| crystal | space group | functional | result |
|---|---|---|---|
| Ga4Hg3I4 | C2/m | r2SCAN+rVV10 | electrons per atom (filled shells, Hg 5d) 10; band centre from the Fermi level (filled shells, Hg 5d) -6.91 eV; electrons per atom (filled shells, Ga 4s) 1.9; band centre from the Fermi level (filled shells, Ga 4s) -4.74 eV; electrons per atom (filled shells, Ga 4p) 1.3; electrons per atom (filled shells, I 5p) 5.1 |
| BrCl4Ta | P-1 | r2SCAN+rVV10 | electrons per atom (filled shells, Ta 5d) 3.3; electrons per atom (filled shells, Br 4p) 5.3; band centre from the valence band top (filled shells, Br 4p) -1.58 eV; electrons per atom (filled shells, Cl 3p) 5.3; band centre from the valence band top (filled shells, Cl 3p) -2.06 eV |
| C14H13ClN2PdS | P-1 | r2SCAN+rVV10 | electrons per atom (filled shells, C 2p) 2.9; band centre from the valence band top (filled shells, C 2p) -4.88 eV; electrons per atom (filled shells, S 3p) 3.8; band centre from the valence band top (filled shells, S 3p) -3.64 eV; electrons per atom (filled shells, Cl 3p) 5.6; band centre from the valence band top (filled shells, Cl 3p) -1.83 eV |
| LaMg11Rh | C2/m | r²SCAN | electrons per atom (filled shells, La 5d) 3.1; band centre from the Fermi level (filled shells, La 5d) -1.24 eV; electrons per atom (filled shells, La 4f) 0.1; band centre from the Fermi level (filled shells, La 4f) -0.98 eV; electrons per atom (filled shells, Rh 4d) 9.0; band centre from the Fermi level (filled shells, Rh 4d) -1.97 eV |
| HfPtRuZn | F-43m | r²SCAN | electrons per atom (filled shells, Hf 5d) 3.1; band centre from the Fermi level (filled shells, Hf 5d) -3.48 eV; electrons per atom (filled shells, Ru 4d) 7.6; band centre from the Fermi level (filled shells, Ru 4d) -2.35 eV; electrons per atom (filled shells, Pt 5d) 8.9; band centre from the Fermi level (filled shells, Pt 5d) -4.45 eV |
| Li4Ni3Fe(PO4)4 | Pm | r2SCAN+U | electrons per atom (filled shells, O 2p) 5.1; band centre from the valence band top (filled shells, O 2p) -4.83 eV |
| YBS3O12 | C2/c | r²SCAN | electrons per atom (filled shells, Y 4d) 1.1; band centre from the valence band top (filled shells, Y 4d) -4.71 eV; electrons per atom (filled shells, B 2p) 1.1; band centre from the valence band top (filled shells, B 2p) -7.90 eV; electrons per atom (filled shells, S 3p) 1.2; band centre from the valence band top (filled shells, S 3p) -6.50 eV |
| Rb3Ba2PaS6 | C2/m | r2SCAN+rVV10 | electrons per atom (filled shells, Rb 4p) 6.0; band centre from the valence band top (filled shells, Rb 4p) -10.01 eV; electrons per atom (filled shells, Ba 5p) 6.0; band centre from the valence band top (filled shells, Ba 5p) -11.53 eV; electrons per atom (filled shells, Pa 6d) 2.8; electrons per atom (filled shells, Pa 5f) 1.6 |
| HfTaIr6 | P4/mmm | r²SCAN | electrons per atom (filled shells, Hf 5d) 3.1; band centre from the Fermi level (filled shells, Hf 5d) -3.45 eV; electrons per atom (filled shells, Ta 5d) 3.9; band centre from the Fermi level (filled shells, Ta 5d) -3.64 eV; electrons per atom (filled shells, Ir 5d) 7.9; band centre from the Fermi level (filled shells, Ir 5d) -3.30 eV |
| PPdPtSr | Imm2 | r²SCAN | electrons per atom (filled shells, Pd 4d) 9.4; band centre from the Fermi level (filled shells, Pd 4d) -2.71 eV; electrons per atom (filled shells, Pt 5d) 9.1; band centre from the Fermi level (filled shells, Pt 5d) -3.07 eV; electrons per atom (filled shells, P 3p) 3.8; band centre from the Fermi level (filled shells, P 3p) -4.17 eV |
| NiSSn | P213 | r²SCAN | electrons per atom (filled shells, Ni 3d) 8.8; band centre from the Fermi level (filled shells, Ni 3d) -2.07 eV; electrons per atom (filled shells, Sn 5s) 1.6; band centre from the Fermi level (filled shells, Sn 5s) -6.93 eV; electrons per atom (filled shells, Sn 5p) 2.3; electrons per atom (filled shells, S 3p) 4.6 |
| B10CaH4Li4O20 | Pnc2 | r²SCAN | electrons per atom (filled shells, H 1s) 0.3; band centre from the valence band top (filled shells, H 1s) -6.39 eV; electrons per atom (filled shells, B 2p) 1.1; band centre from the valence band top (filled shells, B 2p) -5.28 eV; electrons per atom (filled shells, O 2p) 5.0; band centre from the valence band top (filled shells, O 2p) -3.16 eV |